Relaxed structures from a DFT study of an O vacancy near the interface of HfSiO4 on Si(001)

They can include metastable forms and reference structures, such as a clean host or a free molecule. Learned potentials proposed many of the starting structures, and made any amorphous part.

A reaction's end (H5Hf19O87Si123, charge +1), relaxed in r2SCAN:
234
Lattice="10.8885 0 0 0 10.8885 0 -1.2979 0.0441 32.6726" pbc="T T T"
O 9.273 1.464 0.131
O 1.238 3.959 0.064
O 3.617 6.841 0.052
Si 4.845 5.79 0.418
Si 5.646 10.268 0.441
Si 0.271 5.236 0.459
Si 8.122 2.527 0.623
Si 7.462 8.683 0.618
Si 10.373 0.38 0.689
Si 2.313 2.902 0.74
Si 2.568 7.942 0.711
Si 9.349 4.206 1.731
Si 6.507 1.264 1.764
Si 6.48 6.898 1.777
Si 3.862 9.553 1.845
Si 3.876 4.174 1.899
Si 9.218 9.602 1.884
Si 1.074 1.44 2.044
Si 1.13 6.749 2.057
Si 7.923 5.528 3.088
Si 2.505 0.031 3.234
Si 5.23 2.721 3.155
Si 10.597 8.209 3.224
Si 7.889 0.061 3.283
Si 10.615 2.879 3.289
Si 5.159 8.182 3.273
Si 2.542 5.461 3.383
Si 6.603 4.126 4.504
Si 3.847 1.422 4.586
Si 9.263 1.461 4.606
Si 9.23 6.857 4.572
Si 1.121 9.561 4.578
Si 6.535 9.567 4.624
Si 1.117 4.138 4.689
Si 3.861 6.863 4.698
Si -0.231 0.076 5.926
Si 5.262 5.473 5.95
Si 5.194 0.066 5.974
Si 2.487 2.755 5.993
Si 7.925 2.814 5.963
Si 10.621 5.533 5.971
Si 2.472 8.238 5.996
Si 7.907 8.213 5.974
Si 6.573 1.44 7.319
Si 3.869 4.142 7.313
Si 9.287 4.159 7.349
Si 1.102 6.881 7.337
Si 9.298 9.601 7.294
Si 1.12 1.401 7.35
Si 6.575 6.845 7.359
Si 3.837 9.602 7.36
Si 2.483 0.068 8.733
Si 7.946 0.072 8.666
Si -0.233 2.789 8.704
Si 5.226 2.802 8.684
Si 2.499 5.519 8.662
Si 7.943 5.509 8.734
Si 5.207 8.226 8.713
Si -0.237 8.26 8.683
Si 3.882 1.452 10.047
Si 1.164 4.159 10.042
Si 9.283 1.423 10.066
Si 6.563 4.149 10.089
Si 3.825 6.871 10.076
Si 9.308 6.908 10.056
Si 1.117 9.584 10.085
Si 6.598 9.606 10.053
Si -0.235 0.069 11.433
Si 5.239 0.094 11.405
Si 2.562 2.831 11.41
Si 7.902 2.758 11.445
Si 5.201 5.529 11.445
Si -0.19 5.552 11.377
Si 7.954 8.255 11.439
Si 2.482 8.238 11.466
Si 1.218 1.427 12.7
Si 9.311 4.183 12.665
Si 1.126 6.868 12.841
Si 6.556 6.916 12.788
Si 3.893 9.634 12.769
Si 9.296 9.615 12.838
Si 6.536 1.409 12.876
Si 3.891 4.165 12.865
Si -0.151 2.832 13.922
Si 7.925 5.485 14.039
Si 2.569 0.115 14.137
Si 7.896 0.036 14.24
Si 2.535 5.548 14.215
Si -0.244 8.239 14.203
Si 5.238 8.338 14.188
Si 5.211 2.788 14.299
Si 9.385 1.523 15.261
Si 1.111 4.124 15.419
Si 9.135 6.905 15.45
Si 1.237 9.611 15.476
Si 6.67 4.162 15.557
Si 3.927 6.937 15.565
Si 3.799 1.453 15.717
Si 6.573 9.597 15.772
Si -0.096 0.259 16.593
Si -0.452 5.381 16.576
Si 8.427 3.062 16.73
Si 5.683 5.931 16.725
Si 2.03 2.559 16.926
Si 7.356 7.614 16.904
Si 2.831 8.552 16.898
Si 5.053 10.875 17.154
O 9.434 4.264 17.254
O 0.918 1.352 17.367
H 9.984 10.428 17.61
O 0.344 6.265 17.681
O 3.944 9.644 17.695
O 8.229 2.131 18.034
H 5.315 5.572 18.119
H 2.526 0.449 18.423
O 2.315 3.052 18.444
O 2.189 8.147 18.361
O 7.593 7.595 18.537
O 2.637 0.426 19.385
Si 5.685 0.87 19.429
Hf 0.58 7.169 19.357
O -0.372 0.432 19.841
O 9.851 8.571 19.774
O 7.224 0.675 19.916
Hf 8.863 1.816 19.885
Hf 3.198 9.33 19.932
Hf 1.468 2.095 20.009
O 5.117 2.309 19.98
O 9.766 5.921 20.015
O -0.192 3.264 20.157
O 4.3 4.925 20.222
O 1.88 6.12 20.338
O 8.274 3.672 20.404
Hf 8.196 7.336 20.383
O 4.078 7.625 20.364
O 1.222 9.106 20.357
Si -0.245 9.821 20.503
O 5.139 10.472 20.45
Si 9.659 4.429 20.713
Si 3.434 6.178 20.815
Si 4.316 3.437 20.875
O 2.791 2.982 21.101
O 7.461 9.058 21.315
O 6.995 6.23 21.631
Si 6.295 10.173 21.669
O 1.336 0.902 21.916
O 9.223 1.554 22.003
O 3.093 9.689 22.062
O -0.658 9.849 22.061
O 9.874 4.732 22.294
O 4.983 3.679 22.379
O 3.49 6.253 22.418
O 9.217 7.365 22.393
O 6.797 0.587 22.482
Si 2.598 0.216 22.747
O 5.564 9.172 22.748
O 3.808 1.215 22.961
Si 7.954 1.614 23.054
Si 9.571 6.017 23.244
Hf -0.245 0.316 23.325
O 7.389 3.093 23.306
Hf 6.487 4.951 23.273
Hf 7.261 7.905 23.26
Hf 3.935 7.983 23.306
O 5.631 6.864 23.866
O 8.14 5.893 24.05
O 1.929 7.899 23.964
O 1.778 10.817 24.125
Hf 4.509 2.632 24.153
O -0.079 6.104 24.247
O 8.804 0.895 24.274
O 7.719 9.101 24.677
O 5.753 1.35 24.924
Si 1.247 6.738 24.892
O -0.32 9.943 24.941
O 5.572 4.326 25.092
O 3.86 9.003 25.139
O 2.38 5.61 25.182
O 2.954 3.062 25.293
Hf 1.685 9.358 25.753
Hf 8.794 10.264 25.809
Si 2.483 4.336 26.184
O 0.919 7.603 26.218
Si 5.878 1.073 26.496
Si 4.467 9.208 26.641
O 7.377 0.608 26.915
O 9.77 1.119 26.917
O 1.028 4.237 26.914
O 4.945 10.722 26.856
O 5.632 8.167 27.057
O 5.574 2.454 27.245
Hf 5.671 4.384 27.177
O 1.114 10.559 27.209
O 3.56 4.568 27.4
O 8.936 9.109 27.395
O 3.115 9.083 27.506
O 7.588 4.682 27.695
Si 0.147 0.741 27.803
O 1.1 1.972 28.346
O 5.141 6.118 28.599
Si 5.762 7.623 28.61
Hf 8.349 1.064 28.673
O 9.532 3.176 28.846
Hf 0.566 4.061 28.765
Si 8.618 4.576 28.946
Si 8.436 8.846 28.906
O 3.529 0.804 28.997
O -0.947 5.581 29.029
O 7.345 7.636 28.994
O -0.643 0.293 29.177
O 7.798 10.227 29.45
Si 2.299 1.655 29.513
O 5.232 3.785 29.508
O 1.595 5.679 29.62
O 4.866 8.538 29.573
Hf 3.652 5.018 29.685
Hf 3.319 9.763 29.686
O 7.132 2.049 29.776
O 2.39 3.267 29.839
O -1.115 8.485 29.816
O 1.591 8.741 29.912
O 7.699 4.537 30.289
Si 6.524 3.39 30.413
Hf 0.169 6.999 30.387
O 1.579 0.616 30.544
Hf 0.165 10.078 30.728
O 3.965 5.378 31.563
O 3.855 10.269 31.558
O -0.95 6.093 31.712
H 6.595 8.333 31.92
O 6.112 3.203 31.954
O 0.398 8.422 32.05
O -1.029 10.812 32.041
H 1.711 2.241 32.312

A reaction's end (H5Hf19O87Si123, charge +1), relaxed in r2SCAN:
234
Lattice="10.8885 0 0 0 10.8885 0 -1.2979 0.0441 32.6726" pbc="T T T"
O 9.241 1.434 0.125
O 1.187 3.946 0.061
O 3.583 6.813 0.056
Si 0.24 5.24 0.443
Si 4.821 5.777 0.432
Si 5.627 10.252 0.446
Si 8.1 2.509 0.613
Si 7.425 8.656 0.63
Si 10.348 0.355 0.675
Si 2.262 2.896 0.748
Si 2.551 7.928 0.722
Si 9.309 4.198 1.721
Si 6.468 1.258 1.753
Si 6.433 6.885 1.798
Si 3.829 9.544 1.846
Si 3.827 4.162 1.901
Si 9.18 9.586 1.879
Si 1.022 1.426 2.045
Si 1.085 6.743 2.051
Si 5.17 2.697 3.148
Si 7.867 5.498 3.09
Si 2.445 0.008 3.228
Si 10.538 8.186 3.222
Si 7.836 0.042 3.274
Si 10.554 2.861 3.285
Si 5.102 8.165 3.282
Si 2.482 5.443 3.381
Si 6.533 4.103 4.502
Si 3.779 1.401 4.577
Si 9.193 1.445 4.603
Si 9.163 6.834 4.568
Si 1.052 9.542 4.573
Si 6.473 9.555 4.621
Si 1.049 4.12 4.684
Si 3.79 6.847 4.698
Si 10.579 0.051 5.921
Si 5.181 5.447 5.946
Si 5.112 0.042 5.966
Si 2.409 2.727 5.984
Si 7.842 2.786 5.961
Si 10.542 5.505 5.967
Si 2.388 8.213 5.992
Si 7.83 8.187 5.969
Si 1.033 1.378 7.343
Si 6.476 1.417 7.313
Si 3.78 4.116 7.306
Si 9.197 4.135 7.343
Si 1.012 6.858 7.33
Si 3.747 9.582 7.35
Si 9.21 9.576 7.289
Si 6.488 6.822 7.353
Si 2.384 0.036 8.727
Si 7.837 0.038 8.652
Si -0.333 2.758 8.696
Si 5.124 2.773 8.682
Si 2.397 5.486 8.651
Si 7.844 5.479 8.73
Si -0.338 8.225 8.678
Si 5.105 8.199 8.7
Si 3.771 1.424 10.043
Si 9.16 1.396 10.045
Si 1.05 4.138 10.032
Si 6.489 9.573 10.045
Si 6.454 4.124 10.085
Si 3.718 6.842 10.057
Si 9.201 6.876 10.058
Si 1.007 9.552 10.075
Si -0.384 0.023 11.401
Si 5.131 0.064 11.397
Si 7.79 2.731 11.439
Si 2.432 2.8 11.394
Si -0.312 5.511 11.386
Si 5.084 5.506 11.434
Si 2.362 8.189 11.447
Si 7.828 8.212 11.436
Si 1.034 1.406 12.645
Si 9.181 4.149 12.688
Si 3.776 9.584 12.729
Si 3.76 4.147 12.835
Si 0.999 6.834 12.842
Si 6.443 6.868 12.802
Si 9.153 9.577 12.831
Si 6.425 1.386 12.869
Si -0.307 2.776 13.949
Si 2.375 0.062 14.007
Si 7.794 5.431 14.09
Si 2.394 5.494 14.211
Si -0.409 8.186 14.195
Si 5.114 8.301 14.176
Si 7.774 10.897 14.249
Si 5.089 2.788 14.256
Si 9.245 1.475 15.331
Si 0.955 4.077 15.431
Si 1.06 9.6 15.398
Si 3.568 1.441 15.498
Si 3.803 6.885 15.533
Si 8.999 6.86 15.508
Si 6.532 4.103 15.621
Si 6.429 9.583 15.768
Si -0.194 0.227 16.637
Si -0.605 5.293 16.634
Si 5.555 5.921 16.751
Si 2.641 8.52 16.754
Si 4.762 0.035 16.91
Si 1.925 2.49 16.88
Si 8.261 2.953 16.857
Si 7.231 7.614 16.968
O 9.274 4.179 17.321
O 0.819 1.323 17.419
O 3.715 9.66 17.494
H 9.92 10.353 17.646
O 0.262 6.118 17.732
H 5.154 5.556 18.129
O 8.071 2.011 18.174
O 2.016 8.138 18.234
O 2.378 2.983 18.361
O 7.539 7.631 18.595
Si 4.585 1.006 19.15
Hf 0.577 7.113 19.344
O 3.013 0.591 19.522
H 5.965 10.102 19.5
Hf 3.155 9.32 19.711
O 9.913 8.52 19.79
O 5.107 10.396 19.845
O -0.41 0.404 19.851
Hf 8.769 1.688 20.012
Hf 1.49 2.078 19.95
O 5.011 2.347 19.966
O 9.764 5.839 20.034
O 4.155 7.665 19.979
O -0.182 3.211 20.105
O 4.353 4.978 20.197
O 1.262 9.182 20.315
O 1.967 6.216 20.351
Hf 8.269 7.276 20.406
O 7.355 0.353 20.485
O 8.279 3.588 20.509
Si -0.228 9.806 20.522
Si 9.685 4.338 20.738
Si 3.561 6.316 20.69
Si 4.279 3.52 20.898
O 2.726 3.116 21.054
O 7.841 8.995 21.482
O 7.073 6.234 21.665
O 1.457 0.898 21.828
Si 6.942 10.351 21.817
O 3.286 9.723 21.925
O 9.438 1.66 22.094
O -0.559 9.879 22.098
O 9.987 4.651 22.311
O 3.77 6.547 22.261
O 5.028 3.746 22.375
O 9.399 7.283 22.374
Si 2.765 0.237 22.611
O 5.827 9.356 22.581
O 3.926 1.303 22.82
O 7.189 0.584 22.948
Si 8.262 1.779 23.241
Si 9.731 5.955 23.246
Hf -0.033 0.369 23.318
Hf 6.556 5.004 23.311
Hf 7.509 7.913 23.308
Hf 4.193 8.201 23.265
O 7.535 3.194 23.419
O 5.805 6.996 23.895
O 2.185 7.94 23.973
O 1.981 10.83 24.023
O 8.284 5.901 24.061
Hf 4.536 2.657 24.153
O 0.121 6.111 24.192
O 9.203 1.142 24.43
O 7.94 9.211 24.64
Si 1.432 6.783 24.852
O -0.124 10.007 24.946
O 5.652 1.332 25
O 5.603 4.355 25.095
O 4.069 9.199 25.113
O 2.519 5.625 25.188
O 2.984 3.067 25.295
Hf 1.841 9.414 25.718
Hf 8.986 10.367 25.812
Si 2.549 4.353 26.194
O 1.052 7.661 26.157
Si 5.959 1.102 26.552
Si 4.609 9.254 26.65
O 7.516 0.722 26.854
O 1.091 4.274 26.917
O -0.985 1.167 26.968
O 5.719 8.139 27.024
O 5.15 10.71 27.057
Hf 5.733 4.415 27.199
O 1.261 10.616 27.197
O 5.67 2.491 27.287
O 3.618 4.567 27.421
O 9.047 9.173 27.374
O 3.223 9.098 27.459
O 7.653 4.712 27.709
Si 0.279 0.759 27.835
O 1.188 2.011 28.394
O 5.217 6.138 28.609
Si 5.851 7.638 28.59
Hf 8.457 1.109 28.662
Hf 0.634 4.094 28.771
O 9.601 3.203 28.865
Si 8.524 8.889 28.877
Si 8.678 4.598 28.963
O -0.889 5.606 29.037
O 7.438 7.671 28.96
O 3.581 0.839 29.052
O -0.54 0.293 29.187
O 7.875 10.268 29.41
O 5.289 3.815 29.507
O 4.955 8.564 29.543
Si 2.363 1.697 29.585
O 1.652 5.717 29.621
Hf 3.709 5.046 29.7
Hf 3.399 9.774 29.663
O 7.206 2.073 29.757
O -1.044 8.513 29.803
O 2.455 3.312 29.892
O 1.66 8.787 29.913
O 7.754 4.55 30.304
Si 6.579 3.398 30.405
Hf 0.207 7.018 30.396
O 1.62 0.682 30.617
Hf 0.238 10.11 30.757
O 3.989 5.393 31.584
O 3.875 10.244 31.554
O -0.936 6.106 31.703
O 6.124 3.191 31.932
H 6.545 8.295 31.931
O 0.419 8.428 32.045
O -1.031 10.801 32.036
H 1.668 2.235 32.33

A reaction's end (H5Hf19O87Si123, charge +1), relaxed in HSE06:
234
Lattice="10.8885 0 0 0 10.8885 0 -1.2979 0.0441 32.6726" pbc="T T T"
O 1.206 3.95 0.09
O 3.602 6.833 0.089
O 9.254 1.447 0.16
Si 4.828 5.786 0.449
Si 0.252 5.232 0.477
Si 5.634 10.263 0.477
Si 8.109 2.514 0.641
Si 7.437 8.673 0.645
Si 10.352 0.365 0.711
Si 2.554 7.934 0.737
Si 2.284 2.897 0.758
Si 9.333 4.195 1.741
Si 6.493 1.253 1.779
Si 6.459 6.888 1.798
Si 3.852 4.163 1.909
Si 3.848 9.539 1.868
Si 9.195 9.588 1.898
Si 1.051 1.428 2.057
Si 1.111 6.737 2.073
Si 7.9 5.509 3.089
Si 2.481 0.014 3.236
Si 5.205 2.705 3.153
Si 10.57 8.192 3.226
Si 7.868 0.045 3.288
Si 10.59 2.865 3.293
Si 5.137 8.164 3.284
Si 2.52 5.443 3.389
Si 6.579 4.105 4.493
Si 3.823 1.404 4.574
Si 9.24 1.444 4.601
Si 9.204 6.836 4.563
Si 1.095 9.542 4.568
Si 6.514 9.548 4.618
Si 1.094 4.119 4.684
Si 3.837 6.842 4.696
Si 10.631 0.053 5.908
Si 7.896 2.792 5.945
Si 5.237 5.446 5.933
Si 5.166 0.045 5.951
Si 2.462 2.729 5.974
Si 10.594 5.512 5.95
Si 2.44 8.215 5.977
Si 7.88 8.189 5.958
Si 1.094 1.375 7.321
Si 6.542 1.414 7.288
Si 3.842 4.114 7.286
Si 9.261 4.136 7.317
Si 6.549 6.818 7.332
Si 1.071 6.857 7.309
Si 3.809 9.579 7.323
Si 9.271 9.573 7.266
Si 7.911 0.041 8.622
Si 5.196 2.769 8.648
Si 2.465 5.488 8.62
Si -0.271 8.229 8.649
Si 2.456 0.036 8.691
Si -0.26 2.764 8.661
Si 7.916 5.479 8.696
Si 5.172 8.199 8.665
Si 3.848 1.417 10.001
Si 9.249 1.396 10.002
Si 1.13 4.132 9.995
Si 6.539 4.114 10.038
Si 3.792 6.841 10.016
Si 9.276 6.872 10.018
Si 1.095 9.549 10.031
Si 6.563 9.57 9.998
Si -0.27 0.037 11.345
Si 5.207 0.055 11.345
Si 2.527 2.801 11.349
Si -0.226 5.513 11.334
Si 7.883 2.727 11.387
Si 5.167 5.496 11.366
Si 2.443 8.188 11.405
Si 7.908 8.217 11.381
Si 1.15 1.411 12.612
Si 9.279 4.145 12.626
Si 6.524 6.852 12.722
Si 3.859 9.582 12.689
Si 9.271 9.582 12.734
Si 6.511 1.376 12.793
Si 3.863 4.145 12.778
Si 1.092 6.825 12.79
Si -0.189 2.797 13.89
Si 2.481 0.054 13.995
Si 7.886 5.436 13.999
Si 2.504 5.491 14.148
Si -0.304 8.206 14.109
Si 5.169 8.24 14.107
Si 7.902 10.901 14.125
Si 5.208 2.789 14.185
Si 9.344 1.484 15.228
Si 1.1 4.075 15.379
Si 9.116 6.856 15.386
Si 1.152 9.58 15.361
Si 3.703 1.486 15.483
Si 6.643 4.116 15.529
Si 3.853 6.872 15.527
Si 6.671 9.447 15.586
Si 4.87 10.617 16.42
Si -0.123 0.225 16.544
Si -0.441 5.37 16.527
Si 8.421 3.031 16.718
Si 5.631 5.885 16.682
Si 2.7 8.52 16.791
Si 2.01 2.487 16.879
Si 7.359 7.508 16.892
O 9.415 4.265 17.169
O 0.885 1.325 17.28
O 3.915 9.611 17.275
O 0.325 6.281 17.623
H 9.992 10.387 17.579
O 8.3 2.132 18.043
H 5.263 5.506 18.068
H 5.412 0.814 18.29
O 2.075 8.331 18.287
O 2.374 3.001 18.352
O 7.635 7.531 18.507
Hf 0.597 7.209 19.302
O 2.809 0.452 19.551
Si 5.752 1.034 19.739
O 9.844 8.588 19.784
O -0.325 0.417 19.852
Hf 8.982 1.876 19.899
O 7.308 0.807 20.04
Hf 1.631 2.003 19.959
O 9.849 5.937 20.028
Hf 3.116 9.48 20.008
O -0.102 3.242 20.148
O 4.167 7.751 20.081
O 5.211 2.463 20.224
O 4.381 5.032 20.249
O 1.985 6.22 20.19
O 8.384 3.724 20.413
Hf 8.228 7.308 20.39
O 1.2 9.078 20.445
Si -0.255 9.821 20.542
O 5.231 10.56 20.578
Si 9.791 4.433 20.717
Si 3.537 6.37 20.664
Si 4.301 3.592 20.982
O 2.791 3.089 21.076
O 7.482 9.027 21.343
O 7.038 6.237 21.672
Si 6.358 10.157 21.754
O 1.355 0.936 21.98
O 9.276 1.601 22.04
O 3.136 9.724 22.135
O -0.674 9.888 22.092
O 9.99 4.748 22.302
O 3.533 6.526 22.264
O 9.259 7.356 22.386
O 4.901 3.839 22.51
O 6.885 0.544 22.578
Si 2.629 0.266 22.792
O 5.62 9.168 22.824
O 3.817 1.292 22.992
Si 8.006 1.631 23.081
Si 9.636 6.021 23.244
Hf -0.204 0.354 23.345
O 7.359 3.079 23.31
Hf 6.522 4.965 23.33
Hf 7.321 7.886 23.287
Hf 3.987 8.043 23.405
O 5.671 6.859 23.912
O 8.209 5.888 24.056
O 1.983 7.931 24.052
Hf 4.512 2.672 24.227
O 1.815 10.853 24.171
O 8.863 0.95 24.315
O -0.035 6.147 24.266
O 7.807 9.095 24.684
O 5.703 1.338 24.993
Si 1.27 6.773 24.951
O -0.281 9.99 24.982
O 5.617 4.335 25.159
O 2.4 5.64 25.235
O 3.876 9.099 25.225
O 2.961 3.096 25.358
Hf 1.693 9.399 25.793
Hf 8.822 10.295 25.827
Si 2.493 4.37 26.241
O 0.926 7.638 26.266
Si 5.888 1.091 26.558
Si 4.473 9.252 26.729
O 7.404 0.642 26.931
O 9.787 1.147 26.964
O 1.042 4.268 26.965
O 4.992 10.739 26.999
O 5.616 8.176 27.108
Hf 5.69 4.405 27.238
O 5.602 2.477 27.296
O 1.136 10.601 27.254
O 8.943 9.148 27.424
O 3.573 4.599 27.453
O 3.118 9.115 27.58
O 7.604 4.706 27.745
Si 0.161 0.768 27.847
O 1.103 1.999 28.401
Hf 8.363 1.085 28.698
O 5.152 6.139 28.657
Si 5.762 7.646 28.66
Hf 0.57 4.079 28.81
O 9.539 3.195 28.891
Si 8.442 8.875 28.929
Si 8.626 4.588 28.995
O 7.347 7.672 29.025
O 3.523 0.829 29.067
O -0.942 5.592 29.077
O -0.634 0.314 29.214
O 5.242 3.809 29.544
O 7.811 10.253 29.479
Si 2.292 1.676 29.572
O 4.868 8.557 29.623
Hf 3.654 5.032 29.725
O 1.595 5.696 29.665
Hf 3.318 9.781 29.727
O 7.143 2.07 29.799
O -1.112 8.5 29.838
O 2.387 3.287 29.89
O 1.587 8.763 29.958
O 7.705 4.545 30.334
Si 6.531 3.399 30.443
Hf 0.161 7.011 30.42
O 1.568 0.635 30.593
Hf 0.161 10.088 30.759
O 3.961 5.381 31.603
O 3.846 10.28 31.603
O -0.957 6.099 31.744
H 6.566 8.324 31.948
O 6.107 3.197 31.977
O 0.39 8.423 32.08
O -1.044 10.797 32.075
H 1.678 2.24 32.328

A reaction's end (H5Hf19O87Si123, charge +1), relaxed in HSE06:
234
Lattice="10.8885 0 0 0 10.8885 0 -1.2979 0.0441 32.6726" pbc="T T T"
O 1.225 3.956 0.104
O 3.618 6.84 0.085
O 9.274 1.457 0.16
Si 4.84 5.786 0.44
Si 0.265 5.234 0.484
Si 5.64 10.266 0.469
Si 8.124 2.521 0.637
Si 10.37 0.372 0.716
Si 2.564 7.938 0.73
Si 7.452 8.685 0.653
Si 2.304 2.902 0.769
Si 9.345 4.202 1.749
Si 6.506 1.262 1.781
Si 6.474 6.894 1.799
Si 3.871 4.173 1.921
Si 3.858 9.546 1.869
Si 9.21 9.601 1.913
Si 1.069 1.435 2.068
Si 1.125 6.748 2.076
Si 7.919 5.524 3.103
Si 5.227 2.717 3.168
Si 10.591 8.206 3.242
Si 2.502 0.026 3.252
Si 7.883 0.062 3.302
Si 10.609 2.877 3.306
Si 5.154 8.176 3.29
Si 2.538 5.46 3.4
Si 6.601 4.121 4.514
Si 3.846 1.419 4.597
Si 9.259 1.46 4.621
Si 9.226 6.851 4.584
Si 1.118 9.556 4.591
Si 6.53 9.563 4.636
Si 1.113 4.135 4.701
Si 3.857 6.859 4.713
Si -0.233 0.073 5.932
Si 5.19 0.063 5.983
Si 2.485 2.751 5.999
Si 7.921 2.812 5.972
Si 5.26 5.468 5.956
Si 10.618 5.53 5.979
Si 2.468 8.235 6.006
Si 7.904 8.209 5.982
Si 6.57 1.436 7.323
Si 3.868 4.138 7.316
Si 1.099 6.878 7.341
Si 9.296 9.596 7.296
Si 1.118 1.396 7.353
Si 9.285 4.156 7.353
Si 6.573 6.84 7.363
Si 3.833 9.599 7.365
Si 2.48 0.064 8.735
Si 7.945 0.067 8.664
Si -0.234 2.784 8.702
Si 5.224 2.799 8.684
Si 2.498 5.515 8.66
Si 7.94 5.505 8.735
Si 5.205 8.222 8.711
Si -0.24 8.257 8.683
Si 3.881 1.448 10.043
Si 1.165 4.154 10.033
Si 6.598 9.6 10.045
Si 9.282 1.418 10.06
Si 6.561 4.145 10.086
Si 3.824 6.867 10.071
Si 9.306 6.904 10.052
Si 1.116 9.579 10.083
Si -0.237 0.065 11.424
Si 5.241 0.089 11.393
Si 2.561 2.83 11.4
Si 7.902 2.751 11.435
Si -0.189 5.545 11.362
Si 5.2 5.526 11.436
Si 7.951 8.251 11.43
Si 2.483 8.233 11.457
Si 9.311 4.179 12.648
Si 1.216 1.425 12.685
Si 1.127 6.856 12.823
Si 6.553 6.913 12.777
Si 3.898 9.63 12.753
Si 9.292 9.611 12.824
Si 6.537 1.402 12.862
Si 3.892 4.162 12.853
Si -0.154 2.828 13.904
Si 7.925 5.481 14.018
Si 2.577 0.119 14.11
Si 7.893 0.027 14.228
Si 2.535 5.541 14.201
Si -0.246 8.226 14.171
Si 5.238 8.335 14.176
Si 5.217 2.785 14.278
Si 9.382 1.516 15.242
Si 1.11 4.115 15.4
Si 9.134 6.899 15.425
Si 1.241 9.599 15.42
Si 6.676 4.157 15.533
Si 3.928 6.936 15.547
Si 3.808 1.455 15.691
Si 6.568 9.59 15.762
Si -0.085 0.238 16.541
Si -0.452 5.376 16.549
Si 8.429 3.054 16.714
Si 5.69 5.928 16.695
Si 2.034 2.543 16.898
Si 7.362 7.606 16.884
Si 2.825 8.562 16.865
Si 5.044 10.876 17.137
O 9.433 4.26 17.218
O 0.959 1.303 17.299
H 10.019 10.412 17.578
O 0.329 6.258 17.662
O 3.93 9.654 17.663
O 8.239 2.139 18.027
H 5.318 5.558 18.083
O 2.151 8.185 18.317
H 2.407 0.443 18.413
O 2.281 3.034 18.421
O 7.611 7.579 18.513
Hf 0.585 7.168 19.327
O 2.613 0.431 19.359
Si 5.681 0.877 19.419
O -0.383 0.424 19.829
O 9.857 8.564 19.765
O 7.217 0.682 19.907
Hf 8.863 1.816 19.878
Hf 3.191 9.339 19.901
Hf 1.484 2.11 20.022
O 5.117 2.316 19.974
O 9.777 5.917 20.014
O -0.189 3.257 20.162
O 4.325 4.933 20.206
O 4.095 7.633 20.228
O 1.909 6.132 20.284
O 1.224 9.101 20.345
O 8.287 3.674 20.404
Hf 8.203 7.33 20.365
O 5.139 10.482 20.439
Si -0.242 9.816 20.491
Si 9.668 4.428 20.712
Si 3.463 6.213 20.749
Si 4.333 3.453 20.869
O 2.808 3.003 21.093
O 7.457 9.051 21.294
O 7.009 6.237 21.635
Si 6.301 10.172 21.648
O 1.343 0.904 21.911
O 9.223 1.551 22
O 3.104 9.688 22.049
O -0.648 9.849 22.047
O 9.886 4.736 22.291
O 3.518 6.34 22.346
O 4.986 3.693 22.378
O 9.22 7.365 22.381
O 6.807 0.574 22.476
Si 2.601 0.211 22.738
O 5.574 9.17 22.732
O 3.796 1.221 22.966
Si 7.956 1.606 23.05
Si 9.58 6.023 23.233
Hf 7.271 7.904 23.246
Hf -0.243 0.312 23.316
O 7.379 3.077 23.305
Hf 6.501 4.95 23.276
Hf 3.954 8.003 23.332
O 5.642 6.865 23.863
O 8.153 5.893 24.041
O 1.952 7.897 23.987
O 1.773 10.804 24.107
Hf 4.51 2.634 24.152
O -0.069 6.118 24.231
O 8.809 0.891 24.267
O 7.743 9.088 24.668
O 5.728 1.341 24.939
Si 1.248 6.741 24.9
O -0.32 9.956 24.941
O 5.582 4.324 25.09
O 2.372 5.609 25.191
O 3.859 9.033 25.162
O 2.962 3.073 25.293
Hf 1.677 9.364 25.755
Hf 8.792 10.261 25.81
Si 2.487 4.336 26.192
O 0.908 7.609 26.215
Si 5.874 1.075 26.508
Si 4.452 9.226 26.669
O 7.375 0.605 26.913
O 9.76 1.117 26.935
O 1.04 4.227 26.926
O 4.944 10.731 26.895
O 5.606 8.172 27.075
O 5.591 2.461 27.25
Hf 5.674 4.388 27.184
O 1.108 10.58 27.195
O 3.567 4.57 27.403
O 8.93 9.115 27.404
O 3.098 9.099 27.522
O 7.588 4.688 27.706
Si 0.141 0.741 27.814
O 1.086 1.97 28.37
O 5.133 6.119 28.612
Si 5.745 7.627 28.624
Hf 8.346 1.062 28.676
O 9.528 3.177 28.847
Hf 0.561 4.061 28.773
Si 8.43 8.848 28.912
O 3.51 0.804 29.032
Si 8.615 4.571 28.954
O -0.951 5.572 29.046
O 7.328 7.65 28.999
O -0.647 0.287 29.185
Si 2.279 1.653 29.539
O 5.234 3.791 29.525
O 7.799 10.229 29.457
O 1.586 5.675 29.636
O 4.847 8.534 29.587
Hf 3.649 5.012 29.707
Hf 3.31 9.766 29.72
O 7.133 2.052 29.778
O 2.378 3.266 29.849
O -1.127 8.478 29.827
O 1.577 8.752 29.93
O 7.699 4.531 30.295
Si 6.527 3.386 30.423
Hf 0.157 6.993 30.406
O 1.561 0.618 30.568
Hf 0.148 10.074 30.746
O 3.95 5.374 31.583
O 3.849 10.267 31.589
O -0.949 6.085 31.736
O 6.125 3.193 31.963
H 6.587 8.338 31.956
O 0.4 8.413 32.063
O -1.035 10.796 32.074
H 1.695 2.247 32.334
